bare Al(111), surface Al atom (bonded to H and 7 Al; 0.2 Å above the adsorbate-free surface's top heavy atom) beside the adsorbed product of the step H2O → OH* + H* (H2O dissociates at a bond to H), coverage 0.91 per nm²
functional: PBEsol ΔSCF on r2SCAN+rVV10 geometries
remark: its lab check passed, but had no case like this; the product may have lower forms
core-level Al 2p3/2 binding energy (from the Fermi level, calibrated to one measured line): 72.62 eV
core-level Al 2p3/2 binding-energy shift (relative to the substrate's own line): -0.02 eV

hydroxylated α-Al2O3(0001) slab carrying 15.3 bridging OH groups per square nanometer of surface, surface O atom (bonded to H and 2 Al, and to Ti of the adsorbate; level with the adsorbate-free surface's top heavy atom) beside the adsorbed product of the step O-H* + O-TiCl3* → (O)2TiCl2* + HCl (earlier: TiCl4 binds at O-H and loses Cl as HCl), adsorbate coverage of 0.73 per nm²
functional: r2SCAN+rVV10
remark: the product may have lower forms
bond length O-H: 0.97 Å
shortest bond length O-Al: 1.87 Å
longest bond length O-Al: 2.07 Å
bond length O-Ti (to the adsorbate): 2.10 Å

α-cristobalite SiO2(101) with 4.9 single silanols per nm², reaction O-AlMe(OiPr)* + N2H4 → O-Al(OiPr)(NHNH2)* + CH4 (co-reactant's ligand exchange; following O-H* + AlMe2(OiPr) → O-AlMe(OiPr)* + CH4; the grafted Al is bonded to one O and one OH of the surface), 1.63 nm² cell
functional: HSE06-D3(BJ)//r2SCAN+rVV10 with a CCSD(T) cluster correction
remark: not checked against measurements
reaction energy (from the separated reactants to the separated products): -0.71 eV
reaction energy (from the separated reactants to the adsorbed products, before desorption): -0.88 eV
desorption energy of the gaseous product: 0.17 eV

SiH2(NHtBu)2 adsorbed on GaN(0001), with OH on three in four of the top Ga atoms and H2O on the rest, coverage 0.95 × 10¹⁴ cm⁻², molecular state
functional: HSE06-D3//r2SCAN+rVV10
remark: not checked against measurements; the slab has an unscreened polarization field; the surface is metastable, as it has a lower form
adsorption energy (negative if bound): -0.90 eV

wurtzite aluminium nitride (P6_3mc, No. 186), P_{Al} center, total magnetic moment 1 μB for q = +1 and 0 μB for q = 0, metastable configuration at q = +1
functional: DFT (r2SCAN)
remark: one charge is never the lowest (negative U); such barriers missed their lab check, and real ones can be far lower
classical capture barrier from the configuration-coordinate curves (electron capture at charge +1): 0.06 eV
Marcus capture barrier (electron capture at charge +1): 0.08 eV
classical capture barrier from the configuration-coordinate curves (hole capture at charge 0): 0.78 eV
Marcus capture barrier (hole capture at charge 0): 0.22 eV

amorphous In-Zn oxide (In:Zn = 1:3), O atom (neighbours Zn at 1.90 Å (which has 3 O), Zn at 2.01 Å (4 O), Zn at 2.02 Å (4 O), Zn at 2.04 Å (4 O); 2.41 Å from the defect) at an O vacancy (charge +2; the missing O was bonded to 4 Zn; nearest metals Zn at 1.9 Å, Zn at 2.1 Å, Zn at 2.4 Å, Zn at 2.9 Å and Zn at 2.9 Å), 1 eV broadening, energy scale calibrated to ZnO's measured peak
functional: r2SCAN with half a core hole
remark: not checked against measurements; a learned potential made the glass
peak cross-section of the O K-edge absorption (1st of 4 peaks): 1.13 Mb
peak cross-section of the O K-edge absorption (2nd of 4 peaks): 0.65 Mb
peak cross-section of the O K-edge absorption (3rd of 4 peaks): 0.61 Mb
peak cross-section of the O K-edge absorption (4th of 4 peaks): 0.49 Mb

the gas-phase protolysis TaH2F3 + H2 → TaH3F2 + HF
functional: ωB97X-D3(BJ)
Ta-F distance (reacting bond in the first reactant): 1.87 Å
Ta-F Mayer bond order (reacting bond in the first reactant): 1.06
Hirshfeld charge on the Ta in the first reactant: 0.84 e
H-H distance (reacting bond in the second reactant): 0.76 Å
H-H Mayer bond order (reacting bond in the second reactant): 1.00

HfO2 (Pca21), F on O's site next to Y on Hf's site, charge -1, spin 1/2, on the O site with 3 Hf at a mean 2.10 Å, about C1 symmetry, nucleus: F with 2 Hf at 2.16 to 2.20 Å and 1 Y at 2.36 Å, part of the defect, 2.16 Å from the atom with the most spin
functional: hybrid DFT (HSE06)
remark: this charge is never the stable one; the electron may be partly the host's own; in a test radical the isotropic part was over 25% off the all-electron value
principal ¹⁹F hyperfine value (smallest in size): 3.49 MHz
principal ¹⁹F hyperfine value (middle in size): -6.92 MHz
principal ¹⁹F hyperfine value (largest in size): -8.50 MHz
core-polarization part of the isotropic ¹⁹F hyperfine coupling: -0.50 MHz

ZB indium monophosphide, In_{i} center, net magnetization 0 μB (q = +3), 1 μB (q = +2)
functional: HISS
remark: such values missed their lab check
emission width at 0 K (electron capture at charge +3): 0.17 eV
emission width at 0 K (hole capture at charge +2): 0.19 eV

bixbyite yttrium sesquioxide, Al_{Y}–Ge_{Y} center, charge -1, C1 symmetry, local vibrational mode: the highest of 3 found about its light atoms, mainly a stretch of O-Al
functional: HSE06 at r2SCAN's lattice
remark: its lab check passed, but had no case like this
harmonic wavenumber: 675 cm-1

the reaction HCOOH* → COOH* + H* on Rh(111) precovered with 1.3 hfac per nm², 1.57 nm² cell, hfac: hexafluoroacetylacetonate
functional: harmonic transition-state theory on optB88-vdW//rev-vdW-DF2
remark: the same calculation in rev-vdW-DF2 missed its lab check on clean surfaces' barriers; any barrier to entering the layer is left out
log10 of the reaction probability per collision from the gas (300 °C, if the layer doesn't block it): -0.5

c-elemental silicon, Au_{Si}–Li_{i} center, charge 0, spin 1, about C3v symmetry, nucleus: Si with 4 Si at 2.33 to 2.36 Å, 3.8 Å from the atom with the most spin, mean of 3 alike
functional: r2SCAN on HSE06 geometries
remark: the ground state is unsure; the isotropic part lacks core polarization
isotropic ²⁹Si hyperfine coupling a: -9.49 MHz
axial ²⁹Si hyperfine coupling b (A∥ = a + 2b): -1.82 MHz

(2×1)-reconstructed Ge(100) surface with each dimer atom capped by a single H, etch step (*Ge)2(*GeH)Ge• + CH2F2(g) → (*Ge)2(*GeH)GeF + CH2F(g) (the dangling bond taking F from CH2F2), periodic slab with a lateral area of 1.28 nm²
functional: HSE06-D3(BJ)//r2SCAN+rVV10
remark: its k-points omit Γ, so the gap may be too wide
calculated gap of the thin slab with its surface states (before the step): 1.09 eV
highest occupied level of the slab (before the step, relative to vacuum): -5.11 eV
lowest unoccupied level of the slab (before the step, relative to vacuum): -4.02 eV
calculated gap of the thin slab with its surface states (at the transition state): 0.92 eV
calculated gap of the thin slab with its surface states (after the step, with any gaseous product gone): 1.75 eV
highest occupied level of the slab (after the step, with any gaseous product gone, relative to vacuum): -5.41 eV

reaction Mo(acac)3* → Mo(acac)2* + acac* on Mo(110) predosed with 8.0 CO per nm², 1.75 nm² cell, acac: acetylacetonate
functional: r2SCAN+rVV10//rev-vdW-DF2
remark: the same calculation in rev-vdW-DF2 missed its lab check on clean surfaces' barriers; a lower path may have been missed
activation barrier from the adsorbed reactant: 0.51 eV

amorphous Ga-Zn oxide (Ga:Zn = 1:1), Zn atom (neighbours O at 1.89, 1.94, 1.97 and 2.09 Å; nearest metal Zn at 2.90 Å; 3.49 Å from the defect) at an O vacancy (charge +2; the missing O was bonded to 1 Ga and 3 Zn; nearest metals Ga at 2.1 Å, Zn at 2.7 Å, Zn at 2.8 Å, Zn at 2.9 Å and Ga at 3.2 Å)
functional: LAK on r2SCAN geometries
remark: such values missed their lab check; a learned potential made the glass; includes a lasting rearrangement of the glass
quadrupole coupling C_Q of ⁶⁷Zn: 16.6 MHz
field-gradient asymmetry η: 0.16

cubic BN (F-43m) doped with Sn on 6.25% of the B sites (5.3×10²¹ cm⁻³), periodically doped with neutral impurities, r2SCAN cell parameters from before doping, excluding SOC
functional: DFT (r2SCAN)
remark: not checked against measurements; the Fermi level is uncertain
Fermi level above the conduction band edge: 0.972 eV

cubic Mg3CdTe4 (P-43m, No. 215), As_{i} center, ordered phase of the alloy
functional: hybrid DFT (HSE06)
remark: a lower state may be missing; a further charge may be stable; this method missed its lab check
lowest stable charge: -1 e

cubic scandium sesquioxide (Ia-3, No. 206), Zr_{Sc}–Zr_{Sc} center, -2 charge state, on the scandium site with 6 oxygen neighbors between 2.08 and 2.16 Å
functional: DFT (r2SCAN)
Bader charge of O (one atom 3.8 Å from the defect's centre): -1.39 e
Bader charge of O (one atom 4.1 Å from the defect's centre): -1.37 e
Bader charge of Sc (one atom 4.4 Å from the defect's centre): 2.06 e
Bader charge of Sc (one atom 4.5 Å from the defect's centre): 2.06 e
Bader charge of O (one atom 5.1 Å from the defect's centre): -1.38 e

bare MgO(100), one impact of a neutral 25 eV Ar atom, incident along the normal, aimed at a point 0.1 Å from the highest atom, which is O, on a line that passes 0.09 Å from O at the top and 0.10 Å from Mg 2.1 Å below the top, slab at 0 K
functional: r2SCAN molecular dynamics
remark: the total energy wasn't well conserved; one trajectory, not a mean
greatest recoil energy of any of the slab's Mg atoms: 9.20 eV
greatest recoil energy of any of the slab's O atoms: 6.88 eV

4H-SiC (P63mc), Mg on Si's site next to Ti on Si's site, on the quasi-cubic site of Si and the quasi-cubic site of Si, net spin 2 μB at charge 0 and 1 μB at charge -1
functional: hybrid DFT (HSE06)
remark: the spin is unsure; from an extrapolated curve; such barriers missed their lab check, and real ones can be far lower
classical capture barrier from the configuration-coordinate curves (hole capture at charge -1): 0.12 eV

S_Ti defect at a depth of 1.0 Å in Si-terminated C49-TiSi2(021), a < c < b, S relaxes to an off-lattice position
functional: rev-vdW-DF2
remark: the real surface would probably be partly covered by its own adatoms; metastable, as the impurity lies lower away from the site
height of S above the clean surface's top atoms: 0.87 Å
displacement of S from the lattice site: 2.05 Å
distance from S to the nearest Si: 2.21 Å
Bader charge of S: -1.09 e
largest displacement of a host atom: 0.66 Å

beta-Ga2O3 (C2/m), Ca on Ga's site next to a vacancy of O, on the Ga site with 6 O neighbours at a mean 2.00 Å and the O site with 3 Ga neighbours at a mean 1.87 Å, net spin 1 μB at charge 0 and 0 μB at charge -1, in a metastable form at charge 0
functional: DD-r2SCAN
remark: one charge is never the lowest (negative U)
mass-weighted displacement ΔQ between the charge states (0/-1): 3.82 amu^½ Å
largest displacement of an atom between the charge states (0/-1): 0.29 Å

gas-phase dissociative electron attachment e⁻ + CoCp(C2Me2) → Co(C2Me2)⁻ + Cp, C2Me2: 2-butyne
functional: B2GP-PLYP-D3(BJ)//ωB97X-D3(BJ)
remark: not checked against measurements; a ground state's spin is unsure; spin-contaminated
thermochemical threshold energy at 0 K: 3.66 eV

transition state of the gas-phase ligand exchange WH2Cp2 + AlI3 → WHCp2I + AlHI2, on the singlet surface
functional: ωB97X-D3(BJ)
magnitude of the imaginary frequency: 296 cm-1
W-Al distance (additional bond between the two reactants): 3.56 Å
W-Al Mayer bond order (additional bond between the two reactants): 0.20
total Hirshfeld charge on the first reactant's atoms: 0.40 e

a C dangling bond (backed by three Si, a C adatom over a second-layer C) with added OH near the interface of SiO2 on the polar faces of 4H-SiC, 0.4 Å into the amorphous SiO2 from interface 1, the Si face, (0001), of 4H-SiC against SiO2
functional: TASK
remark: one site in one model; a metastable level in HSE06; a lower structure may be missing; the defect moves or rebonds away from this site; its depth differs with its charge; the same calculation in HSE06 missed its lab check
transition level above valence band of 4H-SiC (+2/+1): 0.55 eV
transition level above valence band of 4H-SiC (+1/0): 0.13 eV

underdense amorphous InGaZnO4 of density 5.53 g/cm³, In atom (neighbours O at 2.08, 2.16, 2.21, 2.25, 2.25 and 2.35 Å; nearest metal Ga at 3.09 Å; 4.0 Å from the defect) at an O vacancy with one H 2.1 Å away (charge 0; as H on metal; the missing O was bonded to 2 In and 1 Zn; the metals nearest to the vacant site are In at 2.1 Å, In at 2.1 Å, Zn at 2.4 Å, Zn at 3.6 Å and Zn at 3.6 Å)
functional: HSE06 on r2SCAN geometries
remark: a learned potential made the glass; the structure isn't a minimum in HSE06; it may ionize in a larger cell; this form is never the stable one in HSE06
net s spin on the atom (in its PAW sphere): 0.002 electrons
net p spin on the atom (in its PAW sphere): -0.001 electrons
net d spin on the atom (in its PAW sphere): 0.000 electrons

IrSi (Pnma), Cd migration by the vacancy mechanism, on Si's site, paired with a vacancy of Si, axes b < a < c
functional: DFT (r2SCAN)
Bader charge of Cd (at the transition state): 0.41 e
magnetic moment of Cd (at the transition state): 0 μB
relaxation volume (at the transition state): 7.0 Å³
shortest Cd-Si distance (at the transition state): 2.45 Å
shortest Cd-Ir distance (at the transition state): 2.58 Å

amorphous indium zinc oxide with an atomic In:Zn ratio of 5:1, O atom (bonded to 3 In at 2.00 to 2.12 Å), quenched structure 4, no defects
functional: HSE06 on r2SCAN geometries
remark: such values missed their lab check; a learned potential made the glass
quadrupole coupling C_Q of ¹⁷O: 4.50 MHz

Zn/Ti co-substituted wurtzite AlN with cation-site fractions of 16.7% Zn and 16.7% Ti, (0001) thin film, in-plane biaxial strain +1%, one Al32Zn8Ti8N48 quasirandom supercell, homogeneous ferroelectric switching along the path through the planar h-BN-like configuration
functional: DFT (r2SCAN)
remark: the same calculation in r2SCAN+rVV10 missed its lab check; real films switch at far lower fields
intrinsic coercive field from the path's steepest slope (forward): 25.0 MV/cm
intrinsic coercive field from the path's steepest slope (backward): 24.1 MV/cm

gaseous VH(NHMe)3⁺, singlet, cation of: hydridotris(methylamido)vanadium
functional: ωB97X-D3(BJ)
Hirshfeld charge on the V atom: 0.52 e
Hirshfeld charge on the lone H on the central V: -0.06 e
Hirshfeld charge on each methylamido ligand: 0.18 e

reaction Ni(CH2CHCH2)2* → Ni(CH2CHCH2)* + CH2CHCH2* on Al/Ni-terminated NiAl(110) precovered with 2.1 CH2CHCH2 per nm², simulation cell of 0.94 nm² in the surface plane
functional: harmonic transition-state theory on optB88-vdW//rev-vdW-DF2
remark: the same calculation in rev-vdW-DF2 missed its lab check on clean surfaces' barriers; may be too fast, as any rise to the separated fragments isn't counted
log10 of the forward rate constant in s⁻¹ (200 °C): 10.4
log10 of the forward rate constant in s⁻¹ (300 °C): 11.0
log10 of the forward rate constant in s⁻¹ (400 °C): 11.4
log10 of the reaction probability per collision from the gas (300 °C, if the layer doesn't block it): -0.1

amorphous gallium zinc oxide with an atomic Ga:Zn ratio of 1:5, O atom (bonded to 1 Ga and 2 Zn; 3.92 Å from the defect) at interstitial H (charge -1; as H on metal; nearest metals Zn at 1.5 Å, Zn at 2.0 Å, Zn at 2.7 Å, Zn at 2.8 Å and Zn at 3.0 Å)
functional: DFT (r2SCAN)
remark: not checked against measurements; a learned potential made the glass; usually not the lowest form at this charge; without the cell's charged background, about 0.2 eV higher per unit of positive charge; with the core hole its sign may differ
initial-state O 1s binding-energy shift (relative to its element's mean in the defect-free film): -0.06 eV
initial-state O 1s binding-energy shift (relative to the same atom without the defect): 0.02 eV